Calculations on an isolated Bi adatom on F-covered Si(111) (F bound 1:1 to the top-layer Si atoms) with HSE06+D3(BJ)//r2SCAN+rVV10 (remark: the same calculation in r2SCAN+rVV10 missed its lab check on metal adatoms; the adatom is metastable, as it's lower once it enters or rearranges the surface; an idealized termination) yield an adsorption energy referenced to the isolated gas-phase atom (negative if bound) of -0.218 eV.

Calculations on Ga at the In position adjacent to N at the O position (Ga_In–N_O) in bixbyite indium oxide (most stable geometry for each charge state) with DD-r2SCAN (remark: the supercell may bias an open shell's anisotropy; not checked against measurements) yield a lowest eigenvalue of the elastic dipole tensor in charge state 0 (positive for lattice expansion) of -8.4 eV, a P_2 (q = 0), elastic dipole tensor eigenvalue with P_1 ≤ P_2 ≤ P_3 (positive for expansion) of -7.2 eV and a largest principal value of the elastic dipole tensor in charge state 0 (positive for lattice expansion) of -3.9 eV.

With RPBE on rescaled r2SCAN geometries, we obtain for cleavage fracture on a (111) plane decorated with Ta_Ir substitutional defects in iridium (space group Fm-3m) (Γ_Ta = 3.91 nm⁻² (1 per 4 primitive 2D cells), cell charge q = 0, cleaved between atomic planes spaced by 2.22 Å) (remark: not checked against measurements) a W_sep(with Ta) − W_sep(pure) per Ta atom for rigid cleavage of 0.52 eV, a peak cohesive stress in unrelaxed cleavage, approximated by the stress at r2SCAN's peak-stress opening of 38.2 GPa and a peak traction change Δσ_max/σ_max,0 relative to the pure crystal (estimated at the r²SCAN peak opening) of 2.3 %.

Calculations on As_Ni in FM Ni(100) (site depth 1.7 Å) with RPBE on rescaled rev-vdW-DF2 geometries (remark: the same calculation in rev-vdW-DF2 missed its lab check on pure metals) yield an incorporation energy of As in place of Ni (As supplied by gaseous AsH3 minus 3/2 H2, removed atom added to the ferromagnetic Ni crystal) of -0.68 eV and a segregation energy E_seg with respect to the same type of site at a depth of 5.2 Å (negative if this site is favoured) of 0.12 eV.

Calculations on the reaction AlH3(N(CH3)3)* → AlH3* + N(CH3)3* on Ru(0001) precovered with 11.8 F per nm² (slab cell with a surface area of 1.02 nm²) with r2SCAN+rVV10//rev-vdW-DF2 (remark: the same calculation in rev-vdW-DF2 missed its lab check on clean surfaces' barriers; only an estimate, as no saddle converged; the clean surface's value is doubtful) yield a difference in gas-referenced transition-state energy between the covered and clean surfaces (covered − clean) of 1.86 eV.

With DLPNO-CCSD(T)/CBS//B3LYP-D4 plus ωB97M-V/SMD solvation, we obtain for the aqueous-phase reaction between H2O and Si(OH)3(OSi(OSiH3)3) producing Si(OH)4 and Si(OH)(OSiH3)3 (purely implicit solvation in pure water, undissociated molecules at 1 M) (remark: checked against only a few measurements) a change in Gibbs energy on reaction at 25 °C of 3.6 kJ mol⁻¹.

Calculations on adsorbed (CH3)3Ga on a bare TiC(100) surface (associative (non-dissociative) adsorption at 0.82 nm⁻²) with r2SCAN+rVV10 (remark: at best metastable, as a reacted form is lower in r2SCAN+rVV10) yield a shortest bond from adsorbate C to surface Ti of 2.67 Å, a shortest bond from adsorbate Ga to surface C of 2.12 Å and a largest-magnitude change in Ga-C bond length on adsorption (signed) of 0.065 Å.

Calculations on the abstraction reaction Nb(CH3)3Cl2 + O → Nb(CH2)(CH3)2Cl2 + OH in the gas phase with ωB97M-V//ωB97X-D3(BJ) yield an Eckart transmission coefficient for the highest-energy transition state at 100 °C of 3.3, an Eckart transmission coefficient for the highest-energy transition state at 200 °C of 2.2, an Eckart transmission coefficient for the highest-energy transition state at 300 °C of 1.7 and an Eckart transmission coefficient for the highest-energy transition state at 400 °C of 1.5.

Calculations on an O atom (bonded to 3 In and 1 Zn; 2.17 Å from the defect) at interstitial H (charge +1; as a hydroxyl; nearest metals Zn at 2.4 Å, Zn at 2.5 Å, In at 2.7 Å, In at 2.7 Å and Zn at 3.0 Å) in amorphous indium zinc oxide with an atomic In:Zn ratio of 1:2 with r2SCAN meta-GGA (remark: not checked against measurements; a learned potential made the glass; without the cell's charged background, about 0.2 eV higher per unit of positive charge; with the core hole its sign may differ) yield an initial-state chemical shift of the O 1s binding energy from its mean in the defect-free film of 0.27 eV and an initial-state chemical shift of the O 1s XPS binding energy from the same atom's defect-free value of 0.03 eV.

Calculations on Ta at the Al position (Ta_Al) in corundum (alumina) (net magnetization 2 μB (q = 0), 3 μB (q = -1)) with HISS (remark: such values missed their lab check) yield a vertical transition energy for radiative electron capture, initial charge state 0 of 0.82 eV, an E_opt (vertical), electron photoionization to the conduction band from charge -1 of 3.11 eV, a vertical emission energy for radiative capture of a hole by the defect in charge state -1 of 6.33 eV and an optical ionization energy (vertical) for hole detrapping from charge 0 of 8.62 eV.

With r2SCAN meta-GGA, we obtain for an O atom (neighbours Zn at 1.94 Å (which has 4 O), Zn at 1.95 Å (3 O), Zn at 2.02 Å (4 O), Zn at 2.11 Å (4 O); 3.54 Å from the defect) at an O vacancy holding one H (charge -1; as H on metal; the missing O was bonded to 1 In and 3 Zn; nearest metals Zn at 1.9 Å, Zn at 2.0 Å, Zn at 2.1 Å, In at 2.6 Å and Zn at 3.1 Å) in amorphous indium zinc oxide with an atomic In:Zn ratio of 1:5 (remark: such values missed their lab check; a learned potential made the glass; metals trap two of the electrons, and in HSE06 such forms are almost never as stable as charge +1) an oxygen-17 quadrupolar coupling C_Q of -2.08 MHz and an EFG tensor asymmetry of 0.77.

Calculations on Ge at the Ga position adjacent to a vacancy on the Ga sublattice (Ge_Ga–V_Ga) in wurtzite gallium nitride (net magnetization 2 μB (q = 0), 1 μB (q = -1)) with DD-r2SCAN (remark: the carrier changes its orbital on the way; from an extrapolated curve; such barriers missed their lab check, and real ones can be far lower) yield an electron capture barrier E_b (classical, CCD, initial charge state q = 0) of 0.64 eV and a classical activation energy for hole capture at charge -1, from the CC diagram of 0.63 eV.

With rev-vdW-DF2, we obtain for the Langmuir–Hinshelwood step NH* + O* → OH* + N* on Al/Ru-terminated RuAl(110) a length of the breaking N-H bond in the transition state of 1.36 Å, a H-O bond length in the transition state (forming bond) of 1.26 Å, a TS imaginary mode frequency with a frozen slab (absolute value) of 1651 cm⁻¹, a transition-state net Bader charge of the adsorbate of -2.15 e and a change in forward activation energy on including zero-point energy of -0.15 eV.

With TASK, we obtain for an oxygen vacancy (V_O) in the vicinity of the β-Ga2O3(-201)/amorphous Al2O3 interface (3-coordinated site (all Al) in amorphous Al2O3, 1.1 Å away from interface 1) (remark: one site in one model; not converged with the cell's size; a lower structure may be missing; the same calculation in HSE06 missed its lab check) an ε(+2/0) − E_VBM(β-Ga2O3) of 3.05 eV.

With HSE06 ΔSCF, we obtain for an As atom (bonded to 1 Al at 2.41 Å, 2 Ga at 2.51 to 2.52 Å and 1 As at 2.51 Å; 2.5 Å from the defect's centre; 1.1 Å into the GaAs from the interface) at an As dangling bond (backed by two Ga) (charge +1; 0.8 Å into the GaAs from the interface) in a stack of overlayer of Al2O3 on (001)-oriented GaAs terminated by arsenic atoms (remark: atoms' shifts narrowly missed their lab check; one small model of the interface) a defect-induced shift in the As 3d binding energy of the same atom of 1.47 eV.

Calculations on the band of the Hf-O stretch of O bonded to Hf and Si (mixed with the symmetric Si-Cl stretch of Cl bonded to Si; skeletal bend at Si bonded to three Cl and O; one mode per cell) at the reacting site after the step Hf-O-H* + SiCl4 → Hf-O-SiCl3* + HCl (earlier: HfCl4 binds at O-H and loses Cl as HCl, then H2O replaces the grafted group's Cl with OH, releasing HCl (three times)) on (101)-oriented alpha-cristobalite SiO2 with 4.9 Q3 Si-OH surface sites per nm² (1.6 nm² per periodic cell) with DFT (PBEsol) (remark: not checked against measurements; another conformer than in r2SCAN+rVV10; a dipole slope is far from the other methods'; the product may have lower forms; rough, from few k-points) yield an integrated IR absorption intensity per cell, summed over both in-plane polarisations of 44 km/mol.

With LAK on r2SCAN geometries, we obtain for an O atom (neighbours Ga at 1.87 Å (which has 3 O), Ga at 1.88 Å (4 O), Zn at 1.90 Å (3 O); 2.89 Å from the defect) at an O vacancy holding one H (charge 0; as H on metal; the missing O was bonded to 2 Ga and 2 Zn; nearest metals Zn at 1.8 Å, Ga at 2.1 Å, Zn at 2.6 Å, Ga at 2.8 Å and Zn at 3.1 Å) in amorphous gallium zinc oxide with an atomic Ga:Zn ratio of 1:1 (remark: not checked against measurements; a learned potential made the glass; it may ionize in a larger cell; this form is never the stable one in HSE06) a ¹⁷O isotropic hfcc of -146 MHz, a ¹⁷O HFC tensor principal value of least magnitude of -140 MHz, a principal value of A(¹⁷O) with the second-largest magnitude of -140 MHz and a ¹⁷O hyperfine tensor eigenvalue of greatest magnitude of -157 MHz.

Calculations on a Ga atom (bonded to 4 O; 3.94 Å from the defect) at interstitial H (charge -1; as H on metal; nearest metals Zn at 1.6 Å, Ga at 1.7 Å, Ga at 3.0 Å, Ga at 3.1 Å and Ga at 3.6 Å) in amorphous gallium zinc oxide with an atomic Ga:Zn ratio of 5:1 with r2SCAN meta-GGA (remark: such values missed their lab check; a learned potential made the glass; usually not the lowest form at this charge) yield a ⁷¹Ga quadrupole coupling C_Q (eQV_zz/h) of 13.6 MHz and an EFG tensor asymmetry of 0.68.

Calculations on dissolved Cr in RuTi (space group Pm-3m) (rich limits set by the pure elements or spontaneous vacancies, ignoring other compounds) with PBEsol on r2SCAN geometries (remark: the same calculation in r2SCAN missed its lab check; this route is in doubt) yield an equilibrium E_a for Ru-vacancy-assisted diffusion from the ground-state site, Ru-rich of 7.43 eV, a Q (V_Ti mechanism, equilibrium, Ru-rich, from the most stable site) of 4.83 eV, a Q (V_Ru mechanism, equilibrium, Ti-rich, from the most stable site) of 5.45 eV and an equilibrium E_a for Ti-vacancy-assisted diffusion from the ground-state site, Ti-rich of 8.88 eV.

Calculations on Ge at the Zr position adjacent to N at the O position (Ge_Zr–N_O) in baddeleyite (zirconia) (charge 0, spin 1/2, on the O site with 3 Zr at a mean 2.09 Å, about C1 symmetry, nucleus: O with 3 Zr at 2.03 to 2.17 Å, 3.01 Å from the atom with the most spin) with r2SCAN on HSE06 geometries (remark: this charge is never the stable one) yield a quadrupolar coupling constant χ of oxygen-17 of -0.66 MHz and a site spin magnetisation (Voronoi-cell integration) of 0.021 electrons.

Calculations on a shorted capacitor of wurtzite Al0.67Sc0.33N (0001) between W(110) electrodes (8 cation planes thick, ordered alloy with zigzag chains of the rarer cation, bcc W strained to fit the film, abrupt single-domain model, with 1 N added for each outermost cation at its top interface, polarized toward the top interface) with RPBE on r2SCAN+rVV10 geometries (remark: not checked against measurements) yield a Φ_n(top interface) − Φ_n(stoichiometric top interface) of 0.38 eV.

With HSE06 hybrid DFT, we obtain for an O vacancy near the interface of amorphous HfO2 on amorphous Al2O3 (3.0 Å into the amorphous Al2O3 from interface 1, at a site bonded to 3 Al) (remark: one site in one model; a lower structure may be missing; this method missed its lab check; includes rebonding) a configuration-coordinate difference ΔQ between the +2 and 0 charge states of 23.5 amu^½ Å.

Calculations on Ta at the Hf position adjacent to Y at the Hf position (Ta_Hf–Y_Hf) in ferroelectric orthorhombic hafnium oxide (most stable geometry for each charge state) with DD-r2SCAN (remark: the supercell may bias an open shell's anisotropy; not checked against measurements) yield a min eig(P_ij), elastic dipole tensor, q = +1, E_F − E_VBM = 0 (positive for expansion) of 2.2 eV, an intermediate principal component of the defect elastic dipole in charge state +1, Fermi energy at the valence-band maximum, positive for a defect that expands the host of 4.7 eV and a highest principal component of the elastic dipole tensor, P_max (charge state +1, Fermi level at the valence band maximum, positive for expansion of the host) of 11.6 eV.

With HSE06 hybrid DFT, we obtain for Si on Hf's site next to W on Hf's site in HfZrO4 (space group Pc) (polar orthorhombic phase, Hf and Zr in alternate (001) planes, charge -1, spin 3/2, about C1 symmetry, nucleus: Zr with 7 O at 2.06 to 2.30 Å, 3.34 Å from the atom with the most spin) a site spin magnetisation (Voronoi-cell integration) of 0.012 electrons, a local s-channel spin population (PAW-sphere projection) of 0.004 electrons and an atomic d spin population ρ_d (PAW sphere) of 0.009 electrons.